Q: What does transition-state theory on r²SCAN+rVV10 give for the reaction C2H5S* → C2H4 + SH* at a full inhibitor layer of diethyl disulfide (bound by Et2S2 → 2 C2H5S*; 2.8 per nm²) on pristine (100) surface of TiN (1.78 nm² surface unit cell) (remark: this method missed its lab check on layers' densities and losses; with estimated vibrations)?
A: The Arrhenius activation energy of desorption of the gaseous product (250 °C) is 0.39 eV, the log10 of the prefactor of desorption of the gaseous product in s⁻¹ (250 °C) is 14.7 and the log10 of the rate constant of desorption of the gaseous product in s⁻¹ (250 °C) is 10.9.

Task: estimate the ωB97M-V//r²SCAN+rVV10 result for the reaction Ru(tmm)(CO)3 → Ru(tmm)(CO)2* + CO (Ru(tmm)(CO)3 = tricarbonyl(trimethylenemethane)ruthenium) on amorphous Al2O3 with no terminating surface groups (1.11 nm² surface unit cell) (remark: r2SCAN+rVV10 missed its lab check on barriers; one patch of a glass that a learned potential made).
Answer: transition-state energy (relative to the separated reactants) -0.17 eV

Task: estimate the transition-state theory on r²SCAN+rVV10 result for bis(cyclopentadienyl)dimethylhafnium adsorbed on a full inhibitor layer of aniline (bound by aniline → C6H6N* + ½ H2; 2.7 per nm²), less one molecule per cell, on W (110), bare (1.48 nm² surface unit cell) (remark: not checked against measurements; with estimated vibrations).
Answer: Arrhenius activation energy of molecular desorption (250 °C) 0.98 eV, log10 of the prefactor of molecular desorption in s⁻¹ (250 °C) 17.8, log10 of the rate constant of molecular desorption in s⁻¹ (150 °C) 6.1, log10 of the rate constant of molecular desorption in s⁻¹ (250 °C) 8.4 and log10 of the rate constant of molecular desorption in s⁻¹ (350 °C) 9.9

Task: estimate the HSE06-D3(BJ)//r²SCAN+rVV10 result for the reaction N-H* + Hf(NMe2)4 → N-Hf(NMe2)3* + HNMe2 (Hf(NMe2)4 = tetrakis(dimethylamido)hafnium) on (001)-oriented monoclinic HfO2 with an aminated surface of 3.8 NH2 bridges and 3.8 OH bridges per nm² (1.06 nm² surface unit cell) (remark: r2SCAN+rVV10 missed its lab check on barriers; crowded by its periodic images; the slab has a lower form).
Answer: activation barrier (from the adsorbed state) 0.61 eV

Task: estimate the HSE06-D3(BJ)//r²SCAN+rVV10 result for the reaction O-H* + RuCpEt(CO)2 → O-RuEt(CO)2* + CpH (RuCpEt(CO)2 = dicarbonyl(cyclopentadienyl)(ethyl)ruthenium) at a full inhibitor layer of bis(dimethylamino)dimethylsilane (bound by SiMe2(NMe2)2 + H* → SiC4H12N* + C2H7N; 2.1 per nm²), less one molecule per cell, on amorphous SiO2 with 4.1 OH per nm² (1.45 nm² cell) (remark: not checked against measurements; one patch of a glass that a learned potential made; the reference layer relaxed to a lower form; the slab has a lower form).
Answer: transition-state energy (relative to the separated reactants) 1.49 eV, activation barrier (from the adsorbed state) 2.33 eV, shift of the transition-state energy by the inhibitor (inhibited less uninhibited surface, each at its best site) 1.02 eV, reaction energy (from the separated reactants to the adsorbed products) 0.99 eV and reaction energy (from the separated reactants to the separated products) 0.70 eV

Q: What does optB88-vdW//r²SCAN+rVV10 give for the reaction [C5H14NSi]* + NiCp2 → C5H5* + [C5H14NSi]Ni(C5H5)* (NiCp2 = bis(cyclopentadienyl)nickel) at a full inhibitor layer of (dimethylamino)trimethylsilane (bound by SiMe3(NMe2) → SiC5H14N* + ½ H2; 1.9 per nm²) on bare Ru(0001) (1.57 nm² cell) (remark: not checked against measurements; from a constrained structure, not a true saddle)?
A: The transition-state energy (relative to the separated reactants) is 2.61 eV and the activation barrier (from the adsorbed state) is 3.22 eV.

Task: estimate the transition-state theory on optB88-vdW//r²SCAN+rVV10 result for (cyclopentadienyl)tris(dimethylamido)hafnium adsorbed on Cu (100), bare (1.01 nm² surface unit cell) (remark: not checked against measurements; crowded by its periodic images; the adsorbed molecule has a nearly broken bond).
Answer: Arrhenius activation energy of molecular desorption (250 °C) 1.32 eV, log10 of the rate constant of molecular desorption in s⁻¹ (150 °C) 3.5, log10 of the rate constant of molecular desorption in s⁻¹ (250 °C) 6.5, log10 of the rate constant of molecular desorption in s⁻¹ (350 °C) 8.6 and log10 of the rate constant of molecular desorption in s⁻¹ (450 °C) 10.0

Q: What does transition-state theory on r²SCAN+rVV10 give for the reaction Al(iBu)3 → Al(iBu)2* + iBu* (Al(iBu)3 = triisobutylaluminium) at a full inhibitor layer of butanethiol (bound by BuSH → C4H9S* + ½ H2; 5.9 per nm²) on bare Mo(110) (1.54 nm² cell, gas at 10 Pa) (remark: not checked against measurements; a surface atom is drawn up, over an unknown barrier; from a constrained structure, not a true saddle; its electronic state is in doubt; the inhibitors move aside, over an unknown barrier; with estimated vibrations)?
A: The log10 of the prefactor of the reaction from the adsorbed state in s⁻¹ (250 °C) is 11.9 and the log10 of the rate constant of the reaction from the adsorbed state in s⁻¹ (250 °C) is -67.6.

Task: estimate the transition-state theory on rev-vdW-DF2//r²SCAN+rVV10 result for the reaction Ru(tmm)(CO)3 → Ru(tmm)(CO)2* + CO (Ru(tmm)(CO)3 = tricarbonyl(trimethylenemethane)ruthenium) on Si(110) slab with one H adsorbed on each Si atom of the top layer (at a gas pressure of 10 Pa, in a 1.25 nm² simulation cell) (remark: not checked against measurements).
Answer: log10 of the rate constant of desorption of the gaseous product in s⁻¹ (250 °C) 13.0

Task: estimate the transition-state theory on r²SCAN+rVV10 result for the reaction O-H* + RuCp2 → O-Ru(C5H5)* + CpH (RuCp2 = bis(cyclopentadienyl)ruthenium) on a-Si2N2O surface with 1.7 NH2 nm⁻², 3.4 OH nm⁻² and 3.4 NH nm⁻² (at a gas pressure of 10 Pa, in a 1.18 nm² simulation cell) (remark: this method missed its lab check on sticking probabilities; its edge-sharing tetrahedra may be unusually reactive; one patch of a glass that a learned potential made; the product can fall back, so it assumes a further step that takes 1 s; the slab has a lower form).
Answer: log10 of the net rate per site in s⁻¹, ignoring competing reactions (150 °C) -21.5, log10 of the net rate per site in s⁻¹, ignoring competing reactions (250 °C) -16.8, log10 of the net rate per site in s⁻¹, ignoring competing reactions (350 °C) -13.3 and log10 of the net rate per site in s⁻¹, ignoring competing reactions (450 °C) -10.9